First-principles data

PBEsol run on Hf2Ti2C3N in R-3m, (11-20) surface, 6.3 Å film finished: average nearest-neighbour interatomic distance = 2.050 Å, height difference between the highest and lowest nuclei in the film = 4.779 Å, minimum interatomic distance = 1.963 Å